First-principles data

hybrid DFT (HSE06) gives copper zinc selenide (Cu5ZnSe) in P4/mmm, no. 123 a density of states within about 0.2 eV of the Fermi level of 0.244 states/eV per atom.
hybrid DFT (HSE06) predicts that yttrium rhodium platinum boride (YRh2PtB) in P4/mmm, no. 123 (on the lattice of LaRh2PtB) has a density of states within about 0.2 eV of the Fermi level of 0.042 states/eV per atom.
hybrid DFT (HSE06) gives tantalum aluminum nitride (TaAlN) in P4/nmm, no. 129 a density of states within about 0.2 eV of the Fermi level of 0.294 states/eV per atom.
DFT (PBEsol) predicts that magnesium ruthenium germanide (MgRu2Ge2) in I4/mmm, no. 139 has a density of states within about 0.2 eV of the Fermi level of 0.254 states/eV per atom, a shear modulus (Hill average) of 34.42 GPa, a Young's modulus (Hill average) of 95.46 GPa, an elastic constant C11 of 182.7 GPa, an elastic constant C12 of 130.0 GPa and an elastic constant C13 of 107.7 GPa.
AM05+SOC gives VCu3 intermetallic in Pm-3m, no. 221 a density of states within about 0.2 eV of the Fermi level of 0.667 states/eV per atom, a largest spin moment on one atom of 2.071 μB and a largest orbital moment on one atom, in size of 0.012 μB.
hybrid DFT (HSE06) predicts that K in Im-3m, no. 229 (-2% biaxial strain in the (001) plane) has a density of states within about 0.2 eV of the Fermi level of 0.652 states/eV per atom and a mean Fermi velocity of 9.636 10⁵ m/s.
rev-vdW-DF2 gives cobalt vanadium sulfide (CoV2S6) in C2/m, no. 12 a density of states within about 0.2 eV of the Fermi level of 0.497 states/eV per atom, a spin polarisation near the Fermi level of 50.15 % and a largest spin moment on one atom of 0.443 μB.
LDA (VWN) gives TaZn intermetallic in P4/mmm, no. 123 a density of states within about 0.2 eV of the Fermi level of 0.414 states/eV per atom and a mean Fermi velocity of 6.585 10⁵ m/s.
DFT (r2SCAN) gives Mn in R-3m, no. 166 (at 10 GPa) a density of states within about 0.2 eV of the Fermi level of 1.253 states/eV per atom and a mean Fermi velocity of 3.068 10⁵ m/s.
HISS gives Y5C in R-3m (on the lattice of La5C) a density of states within about 0.2 eV of the Fermi level of 1.160 states/eV per atom.
DFT (r2SCAN) gives ZrNi2Cu3 in P6/mmm a density of states within about 0.2 eV of the Fermi level of 0.507 states/eV per atom.
DFT (PBEsol) gives IrB in Cmcm (on the lattice of NiB) a density of states within about 0.2 eV of the Fermi level of 0.277 states/eV per atom, a mean Fermi velocity of 6.117 10⁵ m/s, a Drude plasma energy (mean over directions) of 6.329 eV and a resistivity times mean free path, ρλ (mean over directions) of 8.742 10⁻¹⁶ Ω m².
DFT (LDA) gives Ir2ZnGa intermetallic in P4/mmm, no. 123 a density of states within about 0.2 eV of the Fermi level of 0.211 states/eV per atom, a shear modulus (Hill average) of 114.6 GPa, a Young's modulus (Hill average) of 300.2 GPa, an elastic constant C11 of 392.9 GPa, an elastic constant C12 of 198.7 GPa and an elastic constant C13 of 197.8 GPa.
OFR2 gives CsCl-type RuTi (-4.5% uniaxial strain along [111], other dimensions held) a density of states within about 0.2 eV of the Fermi level of 0.236 states/eV per atom, a mean Fermi velocity of 7.587 10⁵ m/s, an energy relative to the unstrained cell of 37.98 meV/atom and a uniaxial stress, positive in tension of -19.17 GPa.
vdW-DF2 predicts that HfIrSn in F-43m has a density of states within about 0.2 eV of the Fermi level of 1.441 states/eV per atom and a mean Fermi velocity of 2.382 10⁵ m/s.
DFT (r2SCAN) gives V5Mo2 intermetallic in I4/mmm, no. 139 a density of states within about 0.2 eV of the Fermi level of 1.212 states/eV per atom.
rVV10 gives Au2Al intermetallic in C2/m, no. 12 a density of states within about 0.2 eV of the Fermi level of 0.252 states/eV per atom.
SOGGA gives titanium nitride (Ti2N) in R-3m, no. 166 a density of states within about 0.2 eV of the Fermi level of 0.778 states/eV per atom, a mean Fermi velocity of 3.126 10⁵ m/s, a Drude plasma energy (mean over directions) of 4.444 eV, a Drude plasma energy (in the basal plane) of 4.284 eV, a Drude plasma energy (along c) of 4.748 eV and a resistivity times mean free path, ρλ (mean over directions) of 8.970 10⁻¹⁶ Ω m².
DFT (r2SCAN) gives ScTiW4 in F-43m a density of states within about 0.2 eV of the Fermi level of 0.729 states/eV per atom.
SCAN+rVV10 gives Cr2FeAl in Pmmm (+1.2% biaxial strain in the (001) plane) (remark: doubtful) a density of states within about 0.2 eV of the Fermi level of 0.480 states/eV per atom, a mean Fermi velocity of 2.968 10⁵ m/s, a spin polarisation near the Fermi level of -59.07 %, a largest spin moment on one atom of 2.699 μB, an energy relative to the unstrained cell of 4.659 meV/atom and a mean in-plane stress, positive in tension of -1.130 GPa.
M06-SX predicts that titanium zinc antimonide (TiZn2Sb) in I-4m2, no. 119 has a density of states within about 0.2 eV of the Fermi level of 0.293 states/eV per atom and a mean Fermi velocity of 6.709 10⁵ m/s.
HSE12 gives hafnium ruthenium boride (Hf2Ru6B) in Fm-3m, no. 225 a density of states within about 0.2 eV of the Fermi level of 0.757 states/eV per atom.
r2SCAN+SOC gives molybdenum palladium silicide (Mo2PdSi3) in Amm2, no. 38 a density of states within about 0.2 eV of the Fermi level of 0.700 states/eV per atom.
DFT (LDA) predicts that V2Co3Ni intermetallic in Cmmm, no. 65 (at 10 GPa) has a density of states within about 0.2 eV of the Fermi level of 1.110 states/eV per atom.